Crystal & Symmetry & System & Method & Remark & Result \\
\hline
monoclinic As1 Co1 O4 & C2/m, no. 12 & - & rVV10 & - & bulk modulus 80 GPa \\
tetragonal Co1 La1 Sb2 & P4/nmm, no. 129 & (1 0 0) facet, t$_{film}$ = 6.5 Å & PBEsol+SOC & - & net magnetic moment 0.30 μB per atom \\
rhombohedral Ca1 La2 O6 Zr1 & R$\bar{3}$, no. 148 & (10$\bar{1}$0) facet, t$_{film}$ = 3.4 Å & r2SCAN & - & surface energy 0.95 J/m² \\
hexagonal Ir2 Ti3 Zn3 & P$\bar{6}$2m, no. 189 & - & r²SCAN+SOC & - & density of states within about 0.2 eV of the Fermi level 0.560 states/eV per atom \\
tetragonal K2 O4 Pt1 Rb1 & I$\bar{4}$m2, no. 119 & (1 0 0) facet, t$_{film}$ = 6.3 Å & WC & doubtful: it includes the strain energy of another functional's geometry & surface energy 0.48 J/m² \\
orthorhombic Gd1 Pd2 Si1 & Pnma, no. 62 & - & HISS & - & net magnetic moment 1.79 μB per atom \\
cubic C3 N1 Ti4 & Pm$\bar{3}$m, no. 221 & $\mathrm{O_{N}}$ defect, substituted fraction x = 1/4 & MACE-MPA-0 (machine-learned potential) & - & substitution energy -2.05 eV \\
cubic C2 N4 Si1 & Pn$\bar{3}$m, no. 224 & - & HSE06 & - & calculated widest gap near the Fermi level 5.567 eV; calculated gap between filled and empty levels 5.567 eV \\
tetragonal Ir1 Mg1 Sc2 & P4/mmm, no. 123 & - & r2SCAN & - & formation energy -0.62 eV per atom \\
Ir8In & I4/mmm & - & HSEsol & - & density of states within about 0.4 eV of the Fermi level 0.744 states/eV per atom \\
tetragonal Ge3 Ru4 V1 & I4/mmm, no. 139 & - & PBEsol & - & density of states within about 0.4 eV of the Fermi level 0.553 states/eV per atom; spin polarisation near the Fermi level 49.19 %; largest spin moment on one atom 0.760 μB \\
CuSn4 & Ccce & - & r2SCAN & - & volume 24.0 Å³ per atom \\
monoclinic ordered In$_{0.6}$Ga$_{0.2}$Al$_{0.2}$As$_{0.6}$Sb$_{0.4}$ & Cm, no. 8 & - & PBEsol & - & formation energy -0.16 eV per atom \\
tetragonal P1 Ru1 Sr1 & P4/nmm, no. 129 & (1 0 0) facet, t$_{film}$ = 6.0 Å & r²SCAN+SOC & - & density of states within about 0.2 eV of the Fermi level 0.752 states/eV per atom \\
orthorhombic Cu5 Pd1 & Cmmm, no. 65 & (1 0 0) facet, t$_{film}$ = 3.7 Å & HSE06 & - & density of states within about 0.2 eV of the Fermi level 0.234 states/eV per atom \\
tetragonal Mo2 Nb1 W3 & P4/mmm, no. 123 & $\mathrm{V_{W}}^{×}$ defect (next to 4 Mo and 4 W), 24-atom supercell, referenced to the pure elements & PET-OMat-S (machine-learned potential) & - & formation energy 3.87 eV \\